In experiments on Al (phase not stated), the band gap is 0 eV (a metal, no gap).
Task: estimate the optB86b-vdW result for cubic Al (space group #230).
Answer: calculated band gap 0.00 eV

Q: What does PBE give for A15 Ta3Au (space group Pm-3n)?
A: The wavenumber of the lowest-lying optical phonon at the Brillouin zone centre (negative if imaginary) is 71.80 cm-1.

Task: estimate the PBE result for rhombohedral Mg₆Se₇Zn (space group #166).
Answer: average volume per atom 20.7 A^3/atom

Q: What does MACE-MPA-0 (machine-learned potential) give for tetragonal O₅SiW (space group #107)?
A: The average volume per atom is 15.3 A^3/atom.

Q: What does MACE-MPA-0 (machine-learned potential) give for monoclinic Bi₂O₈WZr (space group #5) (+2.4% biaxial strain in the (010) plane)?
A: The strain energy per atom is 11.43 meV atom⁻¹ and the direction-averaged in-plane stress σip (positive for tension) is 5.289 GPa.

Task: estimate the WC result for trigonal GaInN₃Sc (space group #156) (-1.6% biaxial strain in the (10-10) plane) (remark: doubtful).
Answer: hole eff. mass (directional harmonic avg.) 0.665 m_e

Task: estimate the PBEsol result for InCu3O2 (space group R-3m) (+2.4% biaxial strain in the (0001) plane).
Answer: wavenumber of the lowest-lying optical phonon at the Brillouin zone centre (negative if imaginary) 71.22 cm-1

Task: estimate the revPBE result for rhombohedral AsGaInSb (space group #160).
Answer: average volume per atom 31.4 A^3/atom

Task: estimate the RPBE result for hexagonal FeSe (space group #186) (remark: not the ground state; doubtful: it includes the strain energy of another functional's geometry).
Answer: ΔE relative to P63/mmc 48.04 meV atom⁻¹

Q: What does WC give for a sheet of VReS4?
A: The E_vac − E_CBM is 4.52 eV.

Task: estimate the HSE03 result for orthorhombic O₄SiSn (space group #65).
Answer: calculated band gap 3.31 eV

Task: estimate the LDA result for trigonal BiGa₂LaO₆ (space group #164).
Answer: calculated lowest direct band-gap energy E_dir 2.434 eV

Q: What does PBEsol give for Al2O3 (space group R-3) (-4.5% biaxial strain in the (0001) plane) (remark: doubtful)?
A: The hole eff. mass (directional harmonic avg.) is 1.193 m_e.

Q: What does PW91 give for hexagonal Co₃Pd (space group #187)?
A: The DOS near EF (about ±0.2 eV) is 1.023 states/eV per atom, the average electron speed at the Fermi level is 2.895 10⁵ m/s, the spin polarization P close to the Fermi level is -69.47 % and the maximum spin magnetic moment on a single atom is 1.834 μB.

Task: estimate the PBEsol result for SrBaTi2O6 (space group P4/mmm) (-1% biaxial strain in the (001) plane).
Answer: average volume per atom 12.0 A^3/atom

Q: What does HSE06@PBE give for monoclinic GeN₈Si₅ (space group #6) (+2.4% biaxial strain in the (010) plane, other dimensions held)?
A: The calculated band gap is 5.33 eV.

Q: What does SevenNet-l3i5 (machine-learned potential) give for orthorhombic N₄NbTa₂Zr (space group #65)?
A: The heat of formation is -1.10 eV atom⁻¹.

Q: What does LDA give for CsCl-type MnNi?
A: The DOS near EF (about ±0.2 eV) is 0.893 states/eV per atom, the average electron speed at the Fermi level is 3.192 10⁵ m/s, the spin polarization P close to the Fermi level is -50.75 % and the maximum spin magnetic moment on a single atom is 3.246 μB.

Task: estimate the PBE+U result for tetragonal CuF₈MnRb₄ (space group #140).
Answer: heat of formation -2.77 eV atom⁻¹

Task: estimate the PET-MAD-S 1.6 (machine-learned potential) result for rhombohedral As₂MgTl₂ (space group #166) (on the lattice of MgAl2As2) (remark: without LO-TO splitting).
Answer: top zone-centre optical mode 278 cm-1

Task: estimate the r²SCAN+D3(BJ) result for trigonal MoS₆TaW (space group #156) (-0.75% biaxial strain in the (0001) plane).
Answer: DOS near EF (about ±0.2 eV) 0.251 states/eV per atom, strain energy per atom 1.895 meV atom⁻¹ and direction-averaged in-plane stress σip (positive for tension) -2.262 GPa

Q: What does PBE+D3(BJ) give for trigonal As₂GaIn₂P (space group #156)?
A: The average volume per atom is 25.7 A^3/atom.

Q: What does PBEsol give for NaTiNBr (space group R3m) (+3% biaxial strain in the (0001) plane)?
A: The out-of-plane strain normal to (0001) is -1.266 %.

Task: estimate the rev-vdW-DF2 result for tetragonal GeMgO₂ (space group #99) (at 3 GPa) (remark: doubtful).
Answer: hole eff. mass (directional harmonic avg.) 1.696 m_e